DFT results

a-SiO2 functionalized with OH at 4.1 groups/nm², Cl atom (in Cl2Ta; bonded to Ta; accepting an H bond from O) of the adsorbed product of the step O-H* + (O)2TaCl3* → (O)3TaCl2* + HCl (earlier: TaCl5 binds at O-H and loses Cl as HCl, then the grafted group loses Cl as HCl to another O-H), surface concentration Γ = 0.69 nm⁻²
functional: PBEsol ΔSCF on r2SCAN+rVV10 geometries
remark: not checked against measurements; one small patch, and a learned potential made the glass; the surface is metastable, as it has a lower form; the product may have lower forms
core-level Cl 2p3/2 binding-energy shift (relative to Cl bonded to Ta in gaseous TaCl5, the mean over its unlike such atoms): -1.02 eV

gaseous tris(diethylamido)gallium (Ga(NEt2)3), N atom (bonded to 2 C and Ga; one of 3 alike), isolated gas-phase molecule
functional: r2SCAN on r2SCAN+rVV10 geometries
Bader charge of N (ground state): -1.32 e
Bader charge of N (with the core hole, counting its charge): -1.19 e
range of the initial-state N 1s shifts over the like atoms (highest less lowest): 0.07 eV

VRh3 (Pm-3m)
functional: RPBE
remark: not checked against measurements
squared Drude plasma energy: 28.5 eV²

hydroxylated m-ZrO2(-111), bridging OH coverage 4.5 nm⁻², reaction Ru(tmm)(CO)3 → Ru(tmm)(CO)2* + CO (Ru(tmm)(CO)3 = tricarbonyl(trimethylenemethane)ruthenium) at a full inhibitor layer of trimethoxy(propyl)silane (bound by Si(nPr)(OMe)3 + H* → SiC5H13O2* + CH4O; 2.3 per nm²), less one molecule per cell,, in-plane cell area 1.33 nm², pressure of the gas 10 Pa
functional: transition-state theory on r2SCAN+rVV10
remark: not checked against measurements; with estimated vibrations
Arrhenius activation energy of the reaction from the adsorbed state (250 °C): 1.98 eV
log10 of the prefactor of the reaction from the adsorbed state in s⁻¹ (250 °C): 13.1
log10 of the rate constant of the reaction from the adsorbed state in s⁻¹ (250 °C): -6.0
log10 of the reaction probability per collision (250 °C): -12.8

aqueous cleavage of the Si-P bond of SiH2(OH)-PH2 (a cluster model of phosphorus-doped silicon) by HF2⁻, extra explicit waters: 3, etchant: 1 M, mechanism: associative
functional: ωB97M-V/C-PCM//B3LYP-D4
remark: this method missed its lab check; rough, as its top isn't a saddle
Gibbs energy barrier at 25 °C (largest rise from the reactants or any minimum reached first): 56.6 kJ/mol
log10 of the Eyring rate per bond in s⁻¹ (25 °C, 1 mol/L of etchant): 2.9

gaseous GeCl4(NHMe2)⁻, doublet, anion of: tetrachloro(dimethylamine)germanium
functional: ωB97X-D3(BJ)
shortest Ge-Cl distance (center to ligand): 2.224 Å
longest Ge-Cl distance (center to ligand): 2.430 Å
Ge-N distance: 2.433 Å
smallest Cl-Ge-Cl angle: 97 degrees
largest Cl-Ge-Cl angle: 156 degrees
smallest Cl-Ge-N angle: 79 degrees

porous organosilicate glass (SiCOH) with two methyl groups to three Si (modelled as Si27C18O45H54), reaction Si-O + HBr → Si-Br + H-O of one molecule with one Si-O bond, lowest found in a search over such bonds
functional: r2SCAN+rVV10
remark: this method missed its lab check on reaction energies; the glass is a bond-switching model
reaction energy (from the free gas and the empty glass, negative if favourable): -0.18 eV

gas-phase reaction CaBr2⁻ → CaBr + Br⁻
functional: ωB97M-V//ωB97X-D3(BJ)
remark: not checked against measurements
dissociation energy at 0 K: 2.16 eV

gaseous OsH, name: osmium monohydride
functional: ωB97M-V without VV10//ωB97X-D3(BJ)
dipole moment: 1.53 D

non-crystalline In–Ga–Zn oxide with [In]:[Ga]:[Zn] = 5:1:6, Zn atom (bonded to 5 O; 2.54 Å from the defect) at interstitial H (charge -1; as H on metal; nearest metals In at 1.8 Å, Zn at 2.2 Å, Zn at 2.5 Å, Zn at 3.2 Å and In at 3.3 Å)
functional: DFT (r2SCAN)
remark: such values missed their lab check; a learned potential made the glass; usually not the lowest form at this charge
quadrupole coupling C_Q of ⁶⁷Zn: 15.2 MHz
field-gradient asymmetry η: 0.11

single Ir atom inserted into an amorphous SiN:H network with 20 at.% H, q = +2, EF = Eg/2 above the VBM, average of the lowest-energy sites of all cells
functional: DD-PBE0 on r2SCAN geometries
remark: not checked against measurements; the glass is a bond-switching model; charge or spin leaves the guest in some cells; the glass settled further in some cells; this method may prefer other sites
solution energy (against a free Ir atom): -2.52 eV

Mn6 cluster adsorbed on graphene, prior to any reaction with the substrate
functional: r2SCAN+rVV10
remark: this method missed its lab check; the flat form may be barely stable, or a saddle
energy of the heaped or upright form less the flat-lying form: -2.01 eV